DFT results

crystal	case	functional	remark	total energy referenced to the bulk P42/mnm rutile phase and isolated H₂O molecules (T = 0 K) [meV per cation]	energy of the bulk counterpart above bulk rutile (P42/mnm) [meV per cation]
freestanding anatase-phase (I41/amd) TiO₂ nanosheet with (100) faces and 8 cation layers	2×1 supercell, 7 H₂O adsorbed on each surface per 72 Å² cell	LDA on r2SCAN+rVV10 geometries	not checked against measurements; these methods wrongly put other TiO2 phases below rutile	-309.6	-35.8